According to PBE0, monoclinic Ca2 Hf3 O8 (C2/m) has a magnetic moment of 0.00 μB per atom. At the r2SCAN level, orthorhombic Al1 Ge2 Si1 Y2 (Pnma) shows a bulk modulus of 78 GPa.